Calculated properties

Compound; Case; Theory; Remark; d(Ir_ads–Si_surf), shortest [Å]; d(C_ads–Si_surf), shortest [Å]; Largest C-C bond length inside the adsorbate [Å]; Longest iridium-carbon bond length in the adsorbate [Å]
Ir(CH2CHCH2)(CH2CCH2) on Si-terminated IrSi(011) (cell axes b < a < c) pre-covered with 15.3 Si/nm²; lateral cell area: 1.57 nm²; rev-vdW-DF2; "the surface itself rearranges; the layer is metastable"; 2.30; 1.91; 1.53; 2.16